First-principles data

Formula  Symmetry  Case  Functional  Remark  Result  observed
Ba2Hf7O16  R-3  -  r2SCAN  -  aa component of the lattice thermal conductivity tensor at room temperature (BTE with r2SCAN force constants) 3.93 W/(m K); b-axis κl at room temperature obtained by solving the BTE with the r²SCAN functional 3.93 W/(m K); r2SCAN BTE lattice thermal conductivity along c at room temperature 6.15 W/(m K); phonon MFP at 50% of cumulative κL at room temperature from the Boltzmann transport equation with r2SCAN 30.5 nm; isotopically pure average lattice thermal conductivity at room temperature (r2SCAN, BTE) 4.68 W/(m K); 4ph scattering rate Γ_4ph normalised by the total rate for heat-carrying modes at room temperature (BTE with r2SCAN force constants) 7.0 %  -
Mg₂GeSiN₄  Pc  -  r2SCAN  -  formation energy -1.0 eV per atom  -
zircon-type LuVO4  I41/amd  (310) surface  r2SCAN+rVV10  -  γ_surf 1.0 J m⁻²  -
Lu₂TeO₆  P4₂/mnm  -  phonons at Γ and the response to a field (r2SCAN)  -  zero-frequency dielectric constant ε(0) given to AMSET 12.9; effective POP energy 63 meV  -
CsCl-type TbBi  -  -  r2SCAN+rVV10  -  formation energy -0.8 eV per atom  -
PdCu₅Al₂  P4/mmm  -  r2SCAN  -  crystallographic density Dx 7.95 g/cm^3; energy above the lowest-energy combination of other phases 46 meV per atom; E_coh per atom 4.13 eV per atom; D(EF) 0.26 per eV per atom  -
Pr₂MnZrO₆  P2₁/c  -  r2SCAN+U  -  bulk elastic modulus 154 GPa  -
Mg₂CdTeSe₂  Cmc2₁  -  B3LYP  -  low-frequency dielectric constant 8  -
Sr3WO6  P21/c  -  G₀W₀@r2SCAN  -  electron energy at the onset of rapid impact ionization from G0W0 9.62 eV; one-shot GW band gap adopted for the impact-ionization rate calculation 5.21 eV; G0W0 onset energy for rapid impact ionization by hot holes 14.1 eV; G_0W_0 lifetime τe at E − E_CBM = 15 eV 1.26 fs  -
Sr₃CuMnO₆  C2/c  temperature: 300, mass of: Cu, mass: 300.0  Boltzmann equation in r2SCAN+U, with Cu's mass set to 300  without scattering by spins  average lattice thermal conductivity at room temperature (BTE, r2SCAN+U) with the atomic mass of one element changed 4.13 W/(m K); largest eigenvalue of the κl tensor at room temperature (Peierls–Boltzmann equation, r2SCAN+U, mass of one species rescaled) 5.53 W/(m K); κ_lat along the lowest-conductivity axis (T = 300 K, BTE, r²SCAN+U, mass of one atomic species changed) 3.04 W/(m K); lattice thermal conductivity anisotropy ratio κ_max/κ_min at room temperature (BTE, r2SCAN+U, one element's mass changed) 1.82; r2SCAN+U BTE mean phonon thermal conductivity κph at room temperature with no isotope disorder and the mass of one element substituted 4.19 W/(m K); κ_lat(300 K) along the a axis from the BTE with r2SCAN+U force constants and mass substitution on one element 4.62 W/(m K)  -
Sc₅Ge₃(0001) surface  P6₃/mcm  -  r2SCAN  -  γ_surf 1.4 J m⁻²  -
Zr₂Zn₂In  Cmmm  -  r2SCAN  -  crystallographic density Dx 7.53 g/cm^3; energy above the lowest-energy combination of other phases -15 meV per atom; E_coh per atom 3.76 eV per atom; D(EF) 0.45 per eV per atom  -
KNiGaF₆  P312  -  HSE06  -  phonon mean-free-path at a normalised accumulated thermal conductivity of 0.5 at room temperature (Peierls–Boltzmann equation, HSE06) 12.2 nm; four-phonon scattering fraction for heat-carrying phonons at room temperature (BTE, HSE06) 12.7 %  -
MnZrO₃  R3̄  -  r2SCAN with the gap of HSE06, with independent particles  -  k (film, λ = 248 nm) 0.37; film RI at 248 nm 2.43  -
Bi₂OSe₂  P4/nmm  -  AMSET without the carriers' screening of phonons (r2SCAN's bands fitted to HSE06's, with spin-orbit coupling)  -  POP share of the total hole scattering rate at 600 K (pure crystal) 96 %; AMSET p-type PF_best/PF_worst at 600 K and the optimal doping for the best axis 603.8; doping-optimised p-type AMSET power factor along the most favourable axis at 600 K 24.3 μW/(cm K²); AMSET electrical conductivity at 600 K for a hole concentration of 10¹⁹ cm⁻³ 89 S/cm; μh (p = 10¹⁹ cm⁻³, 600 K, AMSET) 53 cm²/Vs  -
Ag2Ga2Se3S  C2  -  r2SCAN  -  formation energy -0.6 eV per atom  -
forsterite (Mg₂SiO₄)  -  -  r2SCAN  -  formation energy -3.1 eV per atom  formation enthalpy -2171.8 kJ/mol (forsterite, 298.15 K)
chalcopyrite AgGaSe₂  I4̄2d  -  r2SCAN  -  EPC constant λ at a p-type doping level of 0.1 holes/atom (r2SCAN) 0.37; Allen–Dynes log-average phonon frequency (0.1 holes/atom, r2SCAN) 8.9 meV; anisotropic Tc at a doping of 0.1 holes per atom (r2SCAN) 0.2 K; superconducting critical temperature Tc at a hole concentration of 0.1 per atom in r2SCAN 0.2 K  -
Nb₂Ga₃  P4/m  -  r2SCAN  -  net magnetic moment μ 0.0 μ_B/atom  -
KNbCl₆  C2/c  -  r2SCAN+rVV10  -  computed E_gap 2.4 eV  -
BaTa₂O₆  Fm3̄m  -  HSE06  -  computed min. direct gap 3.43 eV  BaTa2O6 (tetragonal, P4/mbm): band gap 3.8 eV
CaPd₄Te₂  P4₂/mnm  compare: mixture  RPBE  -  GGA-RPBE atomic volume 20.87 Å3/atom; energy of formation E_f at the RPBE level -0.599 eV per atom  -
CaHg(CO₃)₂  R3̄  -  an independent-particle absorption spectrum (r2SCAN, shifted to HSE06's gap)  -  computed energy of the absorption threshold above the fundamental gap 0.87 eV; optical birefringence at 589 nm 0.223; refractive index at 589 nm 1.80  -
CaCu₂O₄  I4₁/a  -  AMSET without the carriers' screening of phonons (r2SCAN's bands fitted to HSE06's, with spin-orbit coupling)  -  POP share of the total electron scattering rate at 600 K (pure crystal) 96 %; n-type power factor anisotropy at 600 K (AMSET, best-axis peak over worst-axis value at the same doping) 1.1; AMSET power factor at 600 K and optimal electron doping along the most favourable axis 8.8 μW/(cm K²); electrical conductivity σ calculated with AMSET for 10¹⁹ cm⁻³ electron doping at 600 K 10 S/cm; AMSET carrier mobility at an n-type doping level of 10¹⁹ cm⁻³ and T = 600 K 6 cm²/Vs  -